{"compound": "H_i near the o-HfO2(100)/a-SiO2 interface", "system": "0.8 Å into the amorphous SiO2 from interface 2, bonded to 1 O at charge +1, bonded to 2 Hf at charge -1", "method": "r²SCAN", "remark": "one site in one model; shallow levels aren't counted; its depth differs with its charge", "favored charge state at EF = EV of orthorhombic HfO2 [e]": 1, "stable charge q for EF at the CBM of orthorhombic HfO2 [e]": -1}